Computed values

Sc₂CrCo₃ (No. 166)
functional: r2SCAN
elastic stiffness c33: 313.4 GPa
elastic stiffness c44: 44.62 GPa
νH: 0.318
longitudinal sound velocity vl (polycrystalline): 6.360 km s⁻¹
speed of sound (shear waves, polycrystal): 3.285 km s⁻¹
θD^el: 461.2 K

Ti₄InSiC₂ (No. 187)
functional: PBEsol
elastic stiffness c33: 296.5 GPa
elastic stiffness c44: 117.6 GPa
νH: 0.204
longitudinal sound velocity vl (polycrystalline): 7.523 km s⁻¹
speed of sound (shear waves, polycrystal): 4.589 km s⁻¹
θD^el: 631.8 K

Pb2LaTaO6 (R-3)
functional: r2SCAN
elastic stiffness c33: 146.5 GPa
elastic stiffness c44: 50.25 GPa
νH: 0.327
longitudinal sound velocity vl (polycrystalline): 4.218 km s⁻¹
speed of sound (shear waves, polycrystal): 2.137 km s⁻¹
θD^el: 285.6 K

Zr₃W₂ (No. 139)
functional: r2SCAN
elastic stiffness c33: 150.3 GPa
elastic stiffness c44: 28.30 GPa
νH: 0.369
longitudinal sound velocity vl (polycrystalline): 3.987 km s⁻¹
speed of sound (shear waves, polycrystal): 1.818 km s⁻¹
θD^el: 225.4 K